{"compound": "Ag1 La1 Sb1", "space_group": "I41md", "method": "DFT-r2SCAN", "density of states within about 0.2 eV of the Fermi energy [states/eV per atom]": 0.608, "direction-averaged ωp [eV]": 2.608, "bare in-plane plasma frequency ωp,ab [eV]": 2.883, "ωp ∥ c [eV]": 1.945, "direction-averaged ρλ [10⁻¹⁶ Ω m²]": 25.40, "ρλ figure of merit for basal-plane transport [10⁻¹⁶ Ω m²]": 20.91}
{"compound": "Sc2Au3In2", "space_group": "R-3m", "method": "DFT-PBEsol", "density of states within about 0.2 eV of the Fermi energy [states/eV per atom]": 0.562, "arithmetic mean of the Voigt and Reuss shear moduli [GPa]": 15.84, "aggregate Young's modulus Y (VRH) [GPa]": 44.95, "elastic stiffness coefficient c11 [GPa]": 134.0, "elastic stiffness coefficient c12 [GPa]": 79.89, "elastic stiffness coefficient c13 [GPa]": 74.09}
{"compound": "Cu1 V3 Zn1", "space_group": "I4mm", "method": "DFT-PBEsol", "density of states within about 0.2 eV of the Fermi energy [states/eV per atom]": 0.693, "arithmetic mean of the Voigt and Reuss shear moduli [GPa]": 59.77, "aggregate Young's modulus Y (VRH) [GPa]": 160.5, "elastic stiffness coefficient c11 [GPa]": 243.9, "elastic stiffness coefficient c12 [GPa]": 157.5, "elastic stiffness coefficient c13 [GPa]": 124.4}
{"compound": "Mo2 Re1 S1 Se5", "space_group": "Cm", "system": "biaxial ε∥ = -2.4%, (001) plane", "method": "optB86b-vdW", "density of states within about 0.2 eV of the Fermi energy [states/eV per atom]": 0.420}
{"compound": "Ti2ZnAl3", "space_group": "Cmmm", "method": "DFT-PBEsol", "density of states within about 0.2 eV of the Fermi energy [states/eV per atom]": 0.511, "arithmetic mean of the Voigt and Reuss shear moduli [GPa]": 82.25, "aggregate Young's modulus Y (VRH) [GPa]": 199.4, "direction-averaged ωp [eV]": 3.951, "direction-averaged ρλ [10⁻¹⁶ Ω m²]": 14.21, "VRH Poisson's ratio": 0.212}
{"compound": "Au2 Ti5 V1", "space_group": "P-4m2", "method": "DFT (LDA)", "density of states within about 0.2 eV of the Fermi energy [states/eV per atom]": 0.809}
{"compound": "Pd1 Pt1 Sc1 Sn1", "space_group": "F-43m", "method": "DFT-PBEsol", "density of states within about 0.2 eV of the Fermi energy [states/eV per atom]": 0.475, "average vF [10⁵ m/s]": 5.517, "arithmetic mean of the Voigt and Reuss shear moduli [GPa]": 28.03, "aggregate Young's modulus Y (VRH) [GPa]": 79.27, "elastic stiffness coefficient c11 [GPa]": 161.7, "elastic stiffness coefficient c12 [GPa]": 149.0}
{"compound": "Ca1 Cu4 P2", "space_group": "R-3m", "system": "biaxial ε∥ = -0.5%, (0001) plane", "method": "HISS", "density of states within about 0.2 eV of the Fermi energy [states/eV per atom]": 0.087, "total energy per atom referenced to zero strain [meV per atom]": 0.580, "avg. in-plane stress (+ = tension) [GPa]": -1.224}
{"compound": "Co2 La1 N2 Sr1", "space_group": "P-4m2", "system": "cell parameters taken from SrLaRh2N2", "method": "DFT-HSE06", "density of states within about 0.2 eV of the Fermi energy [states/eV per atom]": 0.242, "degree of spin polarisation around EF [%]": -82.98, "largest atomic spin magnetic moment [μ_B]": 1.968}
{"compound": "TiNbPtAl5", "space_group": "Pmm2", "method": "DFT-HSE06", "density of states within about 0.2 eV of the Fermi energy [states/eV per atom]": 0.357}
{"compound": "Ca1 Ir1 La1 Zn1", "space_group": "Amm2", "method": "AM05+SOC", "density of states within about 0.2 eV of the Fermi energy [states/eV per atom]": 0.696, "average vF [10⁵ m/s]": 3.332}
{"compound": "Cu6 Mo1 Nb1", "space_group": "P4/mmm", "method": "SOGGA", "density of states within about 0.2 eV of the Fermi energy [states/eV per atom]": 0.417}
{"compound": "Mg3 N1 Tl1", "space_group": "Pm-3m", "method": "OFR2", "density of states within about 0.2 eV of the Fermi energy [states/eV per atom]": 0.284}
{"compound": "Cu2 S3 Te1 V1", "space_group": "Cm", "system": "biaxial ε∥ = +0.75%, (001) plane", "method": "vdW-DF-cx", "density of states within about 0.2 eV of the Fermi energy [states/eV per atom]": 0.550, "total energy per atom referenced to zero strain [meV per atom]": 0.497, "avg. in-plane stress (+ = tension) [GPa]": 0.545}
{"compound": "HfPtNi2", "space_group": "P4/mmm", "method": "DFT (LDA)", "density of states within about 0.2 eV of the Fermi energy [states/eV per atom]": 0.287, "average vF [10⁵ m/s]": 2.462}
{"compound": "Ga1 La3 Tl2", "space_group": "P-3m1", "method": "mBEEF", "density of states within about 0.2 eV of the Fermi energy [states/eV per atom]": 0.727}